Crystal & Symmetry & System & Functional & Result \\
\hline
tetragonal strontium lanthanum oxide (Sr$_{3}$La$_{2}$O$_{5}$) & I4/mmm, No. 139 & - & r²SCAN, for the best-conducting or the mean polarisation & photon energy at which transitions between bands give an ε2 of 1 for the best-conducting or the mean polarisation 0.69 eV \\
cubic bismuth platinum selenide (BiPtSe) & P2$_{1}$3, No. 198 & - & r²SCAN+rVV10 & net magnetic moment 0.0 μB per atom \\
orthorhombic magnesium indium tin oxide (MgIn$_{2}$SnO$_{6}$) & Ibca, No. 73 & temperature: 300, bands: hse06, carriers: electrons, doping: 19 & r²SCAN's bands fitted to HSE06's (with spin-orbit coupling) & band gap of the bands used, in HSE06 with spin-orbit coupling 3.16 eV \\
tetragonal thorium titanium oxide (ThTiO$_{4}$) & I4$_{1}$/a, No. 88 & - & r²SCAN with the gap of HSE06, with independent particles & highest principal long-wave refractive index 2.12; energy of the single oscillator that stands for its dispersion 9.1 eV \\